α-cristobalite SiO2(101) with 4.9 single silanols per nm², band of the O-H stretch of OH bonded to Hf (the 2nd highest in wavenumber of 3 such; one mode per cell) at the reacting site before the step Hf-O-H* + SiCl4 → Hf-O-SiCl3* + HCl (earlier: HfCl4 binds at O-H and loses Cl as HCl, then H2O replaces the grafted group's Cl with OH, releasing HCl (three times)), 1.6 nm² cell; rev-vdW-DF2 (remark: not checked against measurements); IR intensity per cell with the field normal to the surface: 0.6 km/mol
Si(110) surface with all other sites capped by H, band of the Ge-Si stretch of SiH3 bonded to Ge (mixed with the motion of the slab's own bonds; one mode per cell) at the reacting site before the step SiH3* → SiH* + H2(g) (at two bonded surface atoms (Ge-SiH3 and Ge-H)), A_cell = 1.3 nm²; rev-vdW-DF2 (remark: not checked against measurements); IR intensity per cell with the field normal to the surface: 0.0 km/mol